Computed values

We ran DFT (r2SCAN) on the lead tin arsenide PbSn3As4 (Cmmm, no. 65) and found that its magnetization M is 0.0 μ_B/atom.
We ran r2SCAN+rVV10 on Sr3SnTe4 (Pm-3m) and found that its magnetization M is 0.0 μ_B/atom.
When Mg6NiPd5 intermetallic (P-3m1, no. 164) is calculated with DFT (r2SCAN), the magnetization M is 0.0 μ_B/atom.
When the protactinium sulfide PaS (Fm-3m, no. 225) is calculated with DFT (r2SCAN), the magnetization M is 0.4 μ_B/atom.